Computed values

Calculations on the removal of one surface atom as RuBr4(g) on RuAl(110) slab, initially bare, with Br surface coverage of 16.0 atoms per square nanometre (cell area 1.00 nm²) with rev-vdW-DF2//r2SCAN+rVV10 (remark: not checked against measurements; a rebuilt layer, which a real surface needn't reach; an upper bound; r2SCAN+rVV10's magnetism here may be an artefact) yield a removal energy (at the easiest site found, with any ligands taken from the surface) of 3.09 eV.

Calculations on the removal of one surface atom as RuO(g) on O/Ru(0001) with 23.8 O atoms nm⁻² adsorbed on the originally clean surface (cell area 0.76 nm²) with rev-vdW-DF2//r2SCAN+rVV10 (remark: not checked against measurements; a rebuilt layer, which a real surface needn't reach; an upper bound; r2SCAN+rVV10's magnetism here may be an artefact) yield a removal energy (at the easiest site found, with any ligands taken from the surface) of 5.91 eV.

With HSE06//r2SCAN+rVV10, we obtain for the removal of one surface atom as SiF4(g) on Si(111), with one Cl on each top Si atom, after replacing 5.2 Cl per nm² by F (1.15 nm² cell) (remark: not checked against measurements; an upper bound) a removal energy (at the easiest site found, with any ligands taken from the surface) of 4.91 eV.

Calculations on the removal of one surface atom as H2O(g) on fluorinated bixbyite In2O3(111), with 3.4 bridging F per nm², after adsorbing 3.4 HF per nm² (1.78 nm² cell) with rev-vdW-DF2//r2SCAN+rVV10 (remark: not checked against measurements; a rebuilt layer, which a real surface needn't reach; an upper bound) yield a removal energy (at the easiest site found, with any ligands taken from the surface) of 1.22 eV.

With HSE06//r2SCAN+rVV10, we obtain for the removal of one surface atom as SiF4(g) on α-quartz SiO2(0001) with 9.7 geminal silanols per nm², following F-for-OH substitution at 9.7 per nm² (cell area 1.44 nm²) (remark: not checked against measurements; an upper bound) a removal energy (at the easiest site found, with any ligands taken from the surface) of 5.58 eV.

With HSE06//r2SCAN+rVV10, we obtain for the removal of one surface atom as HfCl4(g) on OH-covered m-HfO2(001) with 7.6 nm⁻² bridge-bonded OH, after one-for-one Cl-for-OH exchange of 7.6 OH nm⁻² (cell area 1.05 nm²) (remark: not checked against measurements; an upper bound) a removal energy (at the easiest site found, with any ligands taken from the surface) of 1.16 eV.

With RPBE//r2SCAN+rVV10, we obtain for the removal of one surface atom as AlF3(g) on initially pristine α-Al2O3(0001) after substitution of 2 F for each of 5.1 O atoms per nm² (cell area 1.37 nm²) (remark: not checked against measurements; an upper bound) a removal energy (at the easiest site found, with any ligands taken from the surface) of 2.31 eV.

Calculations on the removal of one surface atom as NH3(g) on OH/H2O-terminated GaN(0001) (3:1, one ligand on every top Ga) after HCl adsorption at 5.7 nm⁻² (cell area 1.05 nm²) with HSE06//r2SCAN+rVV10 (remark: not checked against measurements; a rebuilt layer, which a real surface needn't reach; an upper bound; the polar slab has an unscreened field; the starting surface has a lower form) yield a removal energy (at the easiest site found, with any ligands taken from the surface) of 0.95 eV.

Calculations on the removal of one surface atom as SnF4(g) on fluorinated rutile SnO2(110), with 4.7 terminal F and 4.7 bridging F per nm², after replacing 0.8 O per nm² by 2 F each (1.29 nm² cell) with HSE06//r2SCAN+rVV10 (remark: not checked against measurements; a rebuilt layer, which a real surface needn't reach; an upper bound; sensitive to the slab's thickness) yield a removal energy (at the easiest site found, with any ligands taken from the surface) of 5.36 eV.

With HSE06//r2SCAN+rVV10, we obtain for the removal of one surface atom as NH3(g) on AlN(10-10), with one F on each top Al and one H on each top N, after adsorbing 2.2 HF per nm² (0.93 nm² cell) (remark: not checked against measurements; a rebuilt layer, which a real surface needn't reach; an upper bound) a removal energy (at the easiest site found, with any ligands taken from the surface) of 0.90 eV.

With rev-vdW-DF2//r2SCAN+rVV10, we obtain for the removal of one surface atom as IrCl3(g) on Ir(111), with a quarter layer of O in fcc hollows (2×2), after adsorbing 7.9 Cl per nm² (cell area 1.02 nm²) (remark: not checked against measurements; an upper bound) a removal energy (at the easiest site found, with any ligands taken from the surface) of 3.67 eV.

With rev-vdW-DF2//r2SCAN+rVV10, we obtain for the removal of one surface atom as H2O(g) on initially bare bixbyite Y2O3(111) surface at an adsorbed HF coverage of 9.3 nm⁻² (cell area 1.94 nm²) (remark: not checked against measurements; a rebuilt layer, which a real surface needn't reach; an upper bound) a removal energy (at the easiest site found, with any ligands taken from the surface) of 0.80 eV.

Calculations on the removal of one surface atom as SiCl4(g) on initially bare NiSi(010), in the setting Pnma, whose b is the shortest axis, after adsorbing 14.2 Cl per nm² (1.13 nm² cell) with r2SCAN+rVV10 (remark: not checked against measurements; a rebuilt layer, which a real surface needn't reach; an upper bound; the starting surface has a lower form) yield a removal energy (at the easiest site found, with any ligands taken from the surface) of 0.83 eV.

With r2SCAN+rVV10, we obtain for the removal of one surface atom as H2O(g) on HCl/hydroxylated β-Ga2O3(010) (HCl coverage 0.7 nm⁻², initial terminal OH 5.8 nm⁻², initial bridging OH 5.8 nm⁻²) (cell area 1.37 nm²) (remark: not checked against measurements; an upper bound) a removal energy (at the easiest site found, with any ligands taken from the surface) of 1.03 eV.

Calculations on the removal of one surface atom as GaF3(g) on initially bare a-InGaZnO4 after replacement of 7.7 O/nm² with F (2 F per O replaced) (cell area 1.16 nm²) with rev-vdW-DF2//r2SCAN+rVV10 (remark: not checked against measurements; a rebuilt layer, which a real surface needn't reach; an upper bound; one patch of a glass that a learned potential made) yield a removal energy (at the easiest site found, with any ligands taken from the surface) of 2.76 eV.

With rev-vdW-DF2//r2SCAN+rVV10, we obtain for the removal of one surface atom as ZrF4(g) on fluorinated monoclinic ZrO2(001) with 7.5 bridging fluorine atoms per nm², after adsorbing 3.7 HF molecules per nm² (cell area 1.07 nm²) (remark: not checked against measurements; an upper bound) a removal energy (at the easiest site found, with any ligands taken from the surface) of 4.37 eV.